wurtzite-type ZnO with calcium substituted on 25% of the cation sites, ε = +2% (biaxial), (0001) film, Zn36Ca12O48 SQS supercell, collective wurtzite-to-wurtzite inversion via the layered-hexagonal geometry by r2SCAN+rVV10 => mean anion displacement relative to the cations 0.908 Å, effective charge of an anion over its travel -2.10 e
Pca2₁ Hf0.5Zr0.5O2 with Al on 6.25% and Ta on 6.25% of the cation sites, (001) epitaxial film, biaxial strain of -2%, alloy modelled by one Hf14Zr14Al2Ta2O64 SQS, spatially uniform switching via a tetragonal structure by r2SCAN+rVV10 (remark: the tetragonal structure is distorted) => mean anion displacement relative to the cations 0.559 Å, effective charge of an anion over its travel -2.04 e
polar orthorhombic (Pca21) HfO2 with Be on 3.12% of the cation sites and compensating vacancies on 1.56% of the O sites, (111) epitaxial film, biaxial strain of -2%, alloy modelled by one Hf31BeO63 SQS, spatially uniform switching via a tetragonal structure by r2SCAN+rVV10 (remark: the tetragonal structure is distorted) => mean anion displacement relative to the cations 0.561 Å, effective charge of an anion over its travel -1.97 e
Pca2₁ HfO2 with Y on 6.25% and Nb on 6.25% of the cation sites, Hf28Y2Nb2O64 SQS (one configuration), (001) film strained biaxially by +2%, collective polarization reversal, anions crossing the cation planes, Pbcm-mediated by r2SCAN+rVV10 => mean anion displacement relative to the cations 0.728 Å, effective charge of an anion over its travel -2.09 e
wurtzite-structure AlN containing 16.7 at.% calcium and 16.7 at.% silicon relative to total cations, ε = -3% (biaxial), (0001) film, Al32Ca8Si8N48 SQS supercell, collective wurtzite-to-wurtzite inversion via the layered-hexagonal geometry by r2SCAN+rVV10 => mean anion displacement relative to the cations 1.294 Å, effective charge of an anion over its travel -2.91 e
wurtzite Al0.67Sc0.33N carrying Hf on the cation sublattice at 4.17% site occupancy and C on the anion sublattice at 4.17% site occupancy, zero stress, single Al30Sc16Hf2C2N46 SQS, homogeneous polarization switching via the nonpolar h-BN-like phase by r2SCAN+rVV10 => mean anion displacement relative to the cations 0.967 Å, effective charge of an anion over its travel -3.07 e
polar orthorhombic (Pca21) HfO2 with Ba on 6.25% of the cation sites and compensating vacancies on 3.12% of the O sites, Hf30Ba2O62 SQS (one configuration), (001) film strained biaxially by +2%, collective polarization reversal, anions crossing the cation planes, Pbcm-mediated by r2SCAN+rVV10 => mean anion displacement relative to the cations 0.690 Å, effective charge of an anion over its travel -2.11 e
polar orthorhombic (Pca21) HfO2 with La on 6.25% of the cation sites and V on 6.25% of the cation sites, stress-free, one quasi-random Hf28La2V2O64 cell, uniform polarization reversal with oxygen crossing the cation planes, through Pbcm by r2SCAN+rVV10 => mean anion displacement relative to the cations 0.807 Å, effective charge of an anion over its travel -2.05 e